Computed values

Q: What does HSE06 on r2SCAN geometries give for an O atom (neighbours Ga at 1.96 Å (which has 4 O), Ga at 1.97 Å (4 O), Zn at 2.07 Å (3 O), Zn at 2.07 Å (4 O); 1.94 Å from the defect) at an O vacancy holding one H (charge +1; as H on metal; the missing O was bonded to 1 In, 1 Ga and 1 Zn; nearest metals Zn at 1.8 Å, Ga at 2.2 Å, In at 2.2 Å, Ga at 3.2 Å and Zn at 3.7 Å) in low-density non-crystalline InGaZnO₄ (mass density 4.75 g/cm³) (remark: such values missed their lab check; a learned potential made the glass)?
A: The ¹⁷O quadrupole coupling constant (C_Q) is -1.93 MHz and the quadrupolar asymmetry parameter ηQ is 0.56.